Within LAK ΔSCF on r2SCAN geometries, an O atom (bonded to 4 Al at 1.82 to 2.14 Å; 4.6 Å from the defect's centre; 4.0 Å into the amorphous Al2O3 from the electrode's outer plane) at an O vacancy (1.9 Å into the amorphous Al2O3 from the electrode's outer plane) in a stack of amorphous Al<sub>2</sub>O<sub>3</sub> sandwiched between TiN(001) electrodes with 5.2 additional O atoms/nm² (remark: atoms' shifts narrowly missed their lab check; one small model of the interface; the stack has a lower, rebuilt form; the shift's zero is unsure by a few tenths of an eV) is found to have an O 1s core-level shift (CLS) referenced to the average binding energy 3 to 5.5 Å from the metal in amorphous Al<sub>2</sub>O<sub>3</sub> with the defect absent of 0.84 eV.
Within RPBE//rev-vdW-DF2, the reaction Al(C2H5)3Cl* → Al(C2H5)2Cl* + C2H5* on Al/Ir-terminated IrAl(110) (remark: a bond is so stretched that an adsorbate may be little more than its pieces; the barrier may be far too high, as the path may not begin at the reactant's lowest pose; the path may not begin at the reactant's pose; no saddle was found on the path) is found to have a ΔE<sub>max</sub> of the proposed path vs. adsorbed reactant of 0.22 eV.
the aqueous reaction HF + GeH3(GeH3) → GeH3F + GeH4 (undissociated molecules at 1 mol/L in pure water, no explicit solvent) was studied in r2SCAN-D4/SMD//B3LYP-D4 (remark: checked against only a few measurements; the continuum hydrates HF too weakly), where its Δ<sub>r</sub>G(25 °C) equals -25.4 kJ/mol.
Within r2SCAN-D4//ωB97X-D3(BJ), cleavage of the SiF<sub>2</sub>–NH<sub>3</sub> bond in gas-phase SiF<sub>2</sub>(NH<sub>3</sub>) (remark: not checked against measurements) is found to have a BDE(0 K) of 0.73 eV.
Within CCSD(T)-corrected RPA+rSE//r2SCAN+rVV10, H<sub>2</sub>O on 4H-polytype SiC(0001) whose top Si atoms each carry one OH (adsorbed as the whole molecule, 1.02 per square nanometre) (remark: not checked against measurements; an idealized termination) is found to have an adsorption energy, defined as E(adsorbate/surface) − E(surface) − E(free adsorbate) of -0.39 eV.
a stack of monoclinic HfO2(001) between Ti3AlC(001) electrodes (interface number 1) was studied in HSE (remark: one small model of the interface; run without spin; this method failed its lab check), where its Φ<sub>Bn</sub> = E<sub>C</sub>(oxide) − E<sub>F</sub>(metal) equals 0.85 eV.
Within HSE, interstitial O in gallium nitride (GaN) (charge -1, spin 1/2, about Cs symmetry, nucleus: Ga with 5 N at 1.97 to 2.27 Å, 2.27 Å from the atom with the most spin) (remark: this charge is never the stable one) is found to have a C<sub>Q</sub>(⁶⁹Ga) of 11.7 MHz, an EFG asymmetry parameter η of 0.38, a N↑ − N↓ in the atom's Voronoi cell of 0.007 electrons, a site-projected net spin of s character (PAW sphere) of -0.005 electrons, a p-projected spin magnetization within the atom's PAW sphere of -0.001 electrons and a d contribution to the site's PAW-sphere spin magnetisation of 0.011 electrons.
Within transition-state theory on rev-vdW-DF2//r2SCAN+rVV10, the reaction OH* + BuCCH → C6H9* + H2O (BuCCH = 1-hexyne) on amorphous HfO2 with 6.7 OH per nm² (1.19 nm² cell, gas at 10 Pa) (remark: this method missed its lab check on sticking probabilities; one patch of a glass that a learned potential made) is found to have a log10 of the net rate per site in s⁻¹ at 150 °C, ignoring competing reactions of -5.4, a log10 of the net rate per site in s⁻¹ at 250 °C, ignoring competing reactions of -3.8, a log10 of the net rate per site in s⁻¹ at 350 °C, ignoring competing reactions of -2.8 and a log10 of the net rate per site in s⁻¹ at 450 °C, ignoring competing reactions of -2.3.